Simulation summary

| formula | symmetry | case | method | remark | work function [eV] | experiment |
|---|---|---|---|---|---|---|
| ZrSnSe4 | P2/m | ultrathin sheet, 1 ML | PBE+D3(BJ) | - | 5.8 | - |
| WNbSi4 | - | (001) surface slab, thickness ~12 Å, As replacing the outermost Si atoms | WC | - | 4.7 | - |
| HfTiSbP(11-20) slab | P6_3mc | 3.7 Å thick layer | DFT (PBE) | - | 4.6 | - |
| ordered WSi1.5Ge0.5(010) slab | Amm2 | 4.6 Å thick layer | DFT (r2SCAN) | - | 4.5 | - |
| CoPd(001) slab | Fd-3m | 5.6 Å thick layer | DFT (PBE) | - | 4.8 | - |
| fcc gold(111) slab | - | 12.0 Å thick layer | DFT (r2SCAN) | - | 5.2 | work function = 5.3 eV (single crystal, (111) face) |
| NiB | Cmcm | (001) surface, 8.9 Å film | DFT (PBE) | - | 5.2 | - |
| Au4Ag | - | (001) surface slab, slab thickness ca. 7 Å, Miller indices {110} in the underlying cubic lattice, Pt substitution at the outermost Au positions | DFT (PBE) | - | 5.2 | - |
| Zn2BVAs4(100) slab | I-4 | 13.4 Å thick layer | DFT (PBEsol) | - | 4.7 | - |
| dhcp Pd | P63/mmc | (0001) surface, 6.8 Å film | DFT (PBE) | - | 5.2 | Pd (Fm-3m): work function = 5.12 eV (given as minus the chemical potential of the bulk metal) |
| ZrPtSi2(100) slab | Pmn2_1 | 6.1 Å thick layer | DFT-LDA | - | 4.5 | - |
| PtCoO2 delafossite(11-20) slab | - | 4.2 Å thick layer | DFT (PBEsol) | - | 4.7 | - |
| half-Heusler MgPtSb(110) slab | - | 11.2 Å thick layer | DFT (PBEsol) | - | 4.2 | - |
| SbSe3(100) slab | P4/mmm | 8.7 Å thick layer | DFT (r2SCAN) | - | 4.6 | - |
| Hf2NbN3 | Immm | (001) surface, 19.0 Å film | DFT (PBEsol) | - | 3.6 | - |
| Sb2Se2Te | - | Vac_{Sb}⁰ in a sheet, periodic cell with 35 atoms | DFT (PBEsol) | doubtful | 5.5 | - |
| CuAl2S4 | - | Vac_{Al}⁰ (4-fold site) in a sheet, periodic cell with 28 atoms | DFT (PBEsol) | doubtful | 6.3 | - |
| AuAgAl | R3m | (11-20) surface, 5.9 Å film | RPBE | - | 4.1 | - |
| dicobalt boride (Co2B) | I4/mcm | (101) surface, 4.8 Å thick layer | DFT-LDA | - | 4.9 | - |
| Y2Pd2Pb(100) slab | P4/mbm | 7.7 Å thick layer | vdW-DF-cx | - | 2.8 | - |
| HfSnSe4 | - | In substituting for Sn in a sheet, 16.7% In | DFT (PBEsol) | - | 5.9 | - |
| TaSi2 | Fddd | (001) surface, 13.0 Å film | DFT (PBE) | - | 4.3 | TaSi2 (P6222): work function = 4.71 eV (298 K) |
| rock salt lanthanum monoselenide(001) slab | - | 9.2 Å thick layer | DFT (PBE) | - | 2.4 | - |
| ZrTi2C3(10-10) slab | P-3m1 | 8.2 Å thick layer | DFT (r2SCAN) | - | 4.1 | - |